DFT results

crystal; space group; case; theory; remark; result
wurtzite GaN; P63mc; interstitial F next to interstitial H, charge +1, spin 1/2, about C1 symmetry, nucleus: Ga with 4 N at 1.92 to 1.95 Å, 4.38 Å from the atom with the most spin; HSE06; a lower, rearranged state exists; "nuclear quadrupole coupling constant (NQCC) of gallium-69 5.08 MHz; EFG asymmetry parameter η 0.74; local spin population from Voronoi analysis 0.003 electrons; p contribution to the site's PAW-sphere spin magnetisation 0.003 electrons; d-orbital spin population in the atom's PAW sphere 0.001 electrons"
a-HfO2 slab with 6.7 surface OH per nm²; -; inhibitor layer of butanoic acid (bound by nPrCOOH + OH* → C4H7O2* + H2O), 1.19 nm² cell; rev-vdW-DF2//r2SCAN+rVV10; "r2SCAN+rVV10 missed its lab check on layers' densities and losses; one patch of a glass that a learned potential made"; "differential adsorption reaction energy per molecule, 0 → 0.8 molecules/nm² (negative = exothermic) -0.48 eV; differential adsorption reaction energy per molecule, 0.8 → 1.7 molecules/nm² (negative = exothermic) -0.62 eV; differential adsorption reaction energy per molecule, 1.7 → 2.5 molecules/nm² (negative = exothermic) -0.92 eV; differential adsorption reaction energy per molecule, 2.5 → 3.3 molecules/nm² (negative = exothermic) -1.00 eV; differential adsorption reaction energy per molecule, 3.3 → 4.2 molecules/nm² (negative = exothermic) -0.18 eV; differential adsorption reaction energy per molecule, 4.2 → 5 molecules/nm² (negative = exothermic) -0.15 eV"
amorphous indium gallium zinc oxide with an atomic ratio of In:Ga:Zn = 2:1:1; -; O atom (bonded to 2 In and 2 Ga at 1.88 to 2.51 Å), defect-free, quenched sample 4; HSE06 on r2SCAN geometries; "such values missed their lab check; a learned potential made the glass; the sign means little, as η is near 1"; C_Q (e²qQ/h) of ¹⁷O 2.79 MHz
WOF3(AsH3) + F⁺ + 2e⁻ channel in the electron ionization of gas-phase WOF4(AsH3); -; -; r2SCAN-D4//ωB97X-D3(BJ); not checked against measurements; 0 K thermochemical threshold energy 22.93 eV
Mn–Ru pair (neutral atoms, isolated); -; lowest electronic state found, relative to the separate atoms; scalar-relativistic ωB97M-V; not checked against measurements; "pair potential V(r) at r = 0.6 Å 986.4 eV; pair potential V(r) at r = 0.7 Å 533.2 eV; pair potential V(r) at r = 0.8 Å 297.5 eV; pair potential V(r) at r = 0.9 Å 172.1 eV; pair potential V(r) at r = 1 Å 101.4 eV; pair potential V(r) at r = 1.1 Å 59.64 eV"
H–Ni pair (neutral atoms, isolated); -; lowest electronic state found, head-on collision, by centre-of-mass energy; scalar-relativistic LDA; not checked against measurements; "distance of closest approach at 1 eV 0.950 Å; distance of closest approach at 3 eV 0.890 Å; distance of closest approach at 10 eV 0.761 Å; distance of closest approach at 30 eV 0.598 Å; distance of closest approach at 100 eV 0.4192 Å; distance of closest approach at 300 eV 0.2812 Å"
gas-phase ligand exchange Cu(P(CH3)3)(acac) + AlH3 → CuH(P(CH3)3) + AlH2(acac); -; acac: acetylacetonate; transition-state theory with Eckart tunneling on PW6B95-D3(BJ)//ωB97X-D3(BJ); "not checked against measurements; in ωB97M-V at 300 °C it's limited by collisions, so only an upper bound; overstated, as the saddle lies below the reactants"; "log10 of the bimolecular rate constant in cm³/(molecule·s) at 100 °C (high-pressure limit) -9.4; log10 of the bimolecular rate constant in cm³/(molecule·s) at 200 °C (high-pressure limit) -9.3; log10 of the bimolecular rate constant in cm³/(molecule·s) at 300 °C (high-pressure limit) -9.3; log10 of the bimolecular rate constant in cm³/(molecule·s) at 400 °C (high-pressure limit) -9.2"
B on the Si sublattice at the Σ5 (310)[001] symmetric tilt GB of NiSi2 with the fluorite structure; -; one solute atom per 0.92 nm²; PBEsol; "not checked against measurements; the fracture surfaces are metastable; the cut leaves faces that lie above the crystal's plain ones"; Rice-Wang change in work of separation per solute atom, solute at its most stable site on either fracture surface (negative if embrittling) 0.00 eV
bare W(110); -; "reaction C11H19O2* + H2O → Hthd + OH* at a full inhibitor layer of 2,2,6,6-tetramethyl-3,5-heptanedione (enol) (bound by Hthd → C11H19O2* + ½ H2; 1.3 per nm²), 1.48 nm² cell"; rev-vdW-DF2//r2SCAN+rVV10; r2SCAN+rVV10 missed its lab check on layers' densities and losses; "E(adsorbed products) − E(separated reactants) -0.07 eV; ΔE, separated reactants → separated products 2.33 eV; energy of the separated products relative to the separated reactants, with surface annealing 2.01 eV; energy required to desorb the gaseous product 2.40 eV"
gas-phase dissociative ionization e⁻ + Bi(vinyl) → Bi⁺ + C2H3 + 2 e⁻; -; -; ωB97M-V//ωB97X-D3(BJ); "not checked against measurements; an atom's spin-orbit lowering may be too small"; 0 K thermochemical threshold energy 9.40 eV
Pt; Fm-3m, cubic; Bi substituting for Pt at an intrinsic stacking fault (ISF) on (111); r²SCAN; not checked against measurements; segregation energy at the site closest to the fault plane (negative = bound) -0.344 eV
W in place of one Mo atom in the top plane of the Mo(110) surface; -; -; r2SCAN+rVV10 on rescaled rev-vdW-DF2 geometries; the same calculation in rev-vdW-DF2 missed its lab check on pure metals; "W-for-Mo substitution energy vs. solid tungsten and molybdenum 0.20 eV; energy of segregation from the corresponding site 4.4 Å deep to this site (negative if favorable) 0.19 eV"
a-SiO2 slab with 4.1 surface OH per nm²; -; "reaction Mo(CO)6 → Mo(CO)5* + CO at a full inhibitor layer of methanesulfonic acid (bound by MeSO3H + OH* → CH3SO3* + H2O; 3.4 per nm²), 1.45 nm² cell, gas at 10 Pa"; transition-state theory on optB88-vdW//r2SCAN+rVV10; "not checked against measurements; one patch of a glass that a learned potential made; the slab has a lower form; with estimated vibrations"; "log10 of the net turnover frequency in s⁻¹ at 150 °C, neglecting competing reactions -15.7; log10 of the net turnover frequency in s⁻¹ at 250 °C, neglecting competing reactions -12.8; log10 of the net turnover frequency in s⁻¹ at 350 °C, neglecting competing reactions -10.8"
amorphous Si3N4 with NH2 and NH surface densities of 4.3 and 4.3 nm⁻², respectively; -; "C atom (in CO; bonded to O, and to N and Si of the surface) of reacted CO (inserted into a surface Si-N bond), coverage 0.86 per nm²"; PBEsol ΔSCF on r2SCAN+rVV10 geometries; "its lab check passed, but had no case like this; one small patch, and a learned potential made the glass; the surface is metastable, as it has a lower form; other products may be lower; less sure, as electrons probably drifted into a level that the hole pulls down"; binding energy E_b of the carbon 1s level with respect to the vacuum level of the surface without adsorbates (calibrated to one measured line) 290.52 eV
C; Fd-3m, cubic; CTB on (111), under 3% compressive strain along the plane's normal, counting the work against that constant stress; r²SCAN; not checked against measurements; fault energy per unit area 248 mJ/m²
gas-phase abstraction Ru(cymene)(chd) + OH → Ru(cyclo[C(C(CH3)2)CHCHC(CH3)CHCH])(chd) + H2O; -; chd: 1,3-cyclohexadiene, cymene: p-cymene; ωB97M-V//ωB97X-D3(BJ); this method missed its lab check on transition metals' reaction enthalpies; "Δ_rH(298 K) -119.2 kJ/mol; Gibbs free energy of the products relative to the reactants at 100 °C and 1 bar -128.0 kJ/mol; Gibbs free energy of the products relative to the reactants at 200 °C and 1 bar -130.1 kJ/mol; Gibbs free energy of the products relative to the reactants at 300 °C and 1 bar -132.3 kJ/mol; Gibbs free energy of the products relative to the reactants at 400 °C and 1 bar -134.4 kJ/mol"
GaP; -; point defect As_P, neutral, 1e20 defects/cm³; PBEsol (partly with r2SCAN force constants) + T-matrix and Boltzmann transport; the same calculation in r2SCAN missed its lab check; "average phonon-defect scattering rate at 0.5 THz due to force-constant changes only 0.00018 ns⁻¹; average phonon-defect scattering rate at 1 THz due to force-constant changes only 0.0034 ns⁻¹; average phonon-defect scattering rate at 1.5 THz due to force-constant changes only 0.028 ns⁻¹; average phonon-defect scattering rate at 2 THz due to force-constant changes only 0.21 ns⁻¹; average phonon-defect scattering rate at 3 THz due to force-constant changes only 6.2 ns⁻¹"
Be(BH4)2(s) → Be(BH4)2(g); -; chain structure, space group I41cd, 8 formula units per primitive cell; r2SCAN-D4//rev-vdW-DF2; the same calculation in rev-vdW-DF2 missed its lab check on differences between like compounds; "static-lattice sublimation energy 76.8 kJ/mol; enthalpy of sublimation at 298 K 70.5 kJ/mol; van der Waals (D4) contribution to the static-lattice sublimation energy 18.2 kJ/mol"
RuO(chd) adsorbed on Ru(10-11); -; chd: 1,3-cyclohexadiene; rev-vdW-DF2; this method missed its lab check; formation energy w.r.t. Ru(s) + CH4(g) + H2O(g) + H2(g) 4.41 eV
gas-phase formation of BCl2OCHO and HCl from BCl3 and HCOOH by protonolysis; -; -; ωB97M-V//ωB97X-D3(BJ); this method missed its lab check on activation energies; activation enthalpy ΔH‡ at 298 K for the singlet pathway from isolated reactants -9.2 kJ/mol
Ru(0001) (bare) versus SiOCH, represented by methylated amorphous SiO2 with 2.8 Si–CH3 and 1.4 OH per nm²; -; "initial uptake of tricarbonyl(trimethylenemethane)ruthenium after the inhibitor benzenethiol (100 Pa; a layer with a one-molecule gap in each cell wherever it stays), precursor at 10 Pa"; transition-state theory on optB88-vdW//r2SCAN+rVV10 (no better than guessing on published processes); "r2SCAN+rVV10 missed its lab check on sticking probabilities; first steps on ideal surfaces, not a film's selectivity; one patch of a glass that a learned potential made; the slab may have a lower form; this approach missed its lab check on selectivity; uptake on Ru(0001) may be too high; uptake on SiOCH may be too low"; decadic logarithm of the uptake rate ratio r(Ru(0001))/r(SiOCH) at 150 °C 8.2
Si0.5Ge0.5(100)-2×1 capped with one F per dimer atom; -; "etch step (*Ge)2GeF2 → the surface without it + GeF2(g) (GeF2 leaving; once the site has reacted with 1 F2), 1.22 nm² cell"; RPBE//r2SCAN+rVV10; "r2SCAN+rVV10 missed its lab check on barriers; one random arrangement of the alloy"; "energy barrier 0.84 eV; reverse barrier from an intermediate 0.46 eV; E_a,overall (largest rise from any state to a later one, incl. desorption) 1.19 eV"
amorphous indium gallium zinc oxide with an atomic ratio of In:Ga:Zn = 1:2:1; -; "In atom (bonded to 5 O; 3.40 Å from the defect) at an O vacancy holding two H (charge 0; as two H on metals; the missing O was bonded to 1 Ga and 3 Zn; nearest metals Zn at 1.7 Å, Zn at 1.9 Å, Zn at 1.9 Å, Ga at 2.4 Å and In at 3.5 Å)"; HSE06 on r2SCAN geometries; "such values missed their lab check, which had only other elements; a learned potential made the glass; includes a lasting rearrangement of the glass"; indium-115 quadrupolar coupling C_Q 107 MHz
CH3CH(CH2)CH3* → CH3C(CH2)CH3* + H* step on the Al-terminated γ-TiAl(110) slab; -; -; rev-vdW-DF2; not checked against measurements; ΔE_rxn (species adsorbed separately) -0.16 eV
MgO; -; point defect Se_O, neutral; PBEsol; -; "Se–Mg distance to the 6 nearest Mg neighbors 2.30 Å; spring constant along the Se–Mg axis for each of the 6 nearest Mg atoms 10.0 eV/Å²"
pristine p(2×2)-reconstructed Si(100) with buckled dimers; -; "N atom (bonded to 2 C and Ti, and to Si of the surface; one of 2 alike) of intact adsorbed Ti(NMe2)4, coverage 0.85 per nm²"; HSE06 ΔSCF on r2SCAN+rVV10 geometries; "not checked against measurements; partly dissociated, with a bond stretched by over 18%"; N 1s binding energy shift relative to N bonded to 2 C and Ti in gas-phase TDMAT 1.42 eV
SrRh2Ge2; I4/mmm; r2SCAN structure; r²SCAN; -; "resistivity–mean free path product for transport along a, constant-λ approximation 24.1 ×10⁻¹⁶ Ω m²; (ρ₀λ)_c, constant mean free path 16.8 ×10⁻¹⁶ Ω m²; ρ·λ (constant-MFP model, with ρ taken as 3/Tr σ) 21.1 ×10⁻¹⁶ Ω m²"
polar orthorhombic (Pca21) Hf0.5Zr0.5O2 with Lu on 6.25% of the cation sites and compensating vacancies on 1.56% of the O sites; -; (001) film at +2% biaxial strain, one quasi-random Hf15Zr15Lu2O63 cell, single domain, axis 1 the long one and 3 along the polarization as counted from fluorite; r2SCAN+rVV10; not checked against measurements; "elastic stiffness C11 268 GPa; elastic stiffness C22 362 GPa; elastic stiffness C33 351 GPa; elastic stiffness C23 110 GPa; elastic stiffness C13 80 GPa; elastic stiffness C12 85 GPa"
a-InGaZnO4 at a low density of 5.24 g/cm³; -; "O atom (bonded to 2 In and 2 Zn; 3.32 Å from the defect) at interstitial H (charge +1; as a hydroxyl; nearest metals Zn at 2.5 Å, Zn at 2.5 Å, In at 2.8 Å, In at 2.8 Å and Ga at 2.9 Å)"; HSE06 on r2SCAN geometries; "such values missed their lab check; a learned potential made the glass; includes a lasting rearrangement of the glass"; C_Q (e²qQ/h) of ¹⁷O 4.04 MHz
InP(110) slab with 2.0 HF per nm² adsorbed on its originally bare surface; -; 1.47 nm² cell; r2SCAN+rVV10; "a rebuilt layer, which a real surface needn't reach; this method missed its lab check on level shifts"; vacuum-level shift ΔE_vac from the unmodified surface, with the slab-interior potential as reference -0.17 eV
a-Al2O3 slab with 7.2 surface OH per nm²; -; inhibitor layer of 1,2-ethanedithiol (bound by ethanedithiol + OH* → C2H5S2* + H2O), 1.11 nm² cell; r2SCAN+rVV10; "this method missed its lab check on layers' densities and losses; one patch of a glass that a learned potential made; the full layer is unfavourable at 200 °C and 100 Pa; the slab has a lower form"; saturation uptake per unit area, until sites run out or further molecules gain over 0.5 eV less than the first 2.7 molecules per nm²
β-ZrF4(100) surface; -; reaction ZrBr* + 3 F* → Zr vacancy + ZrF3Br(g) at a top Zr atom (originally bonded to 6 F), 1.54 nm² cell; r2SCAN+rVV10; not checked against measurements; desorption energy (E_des) of the etch product 3.39 eV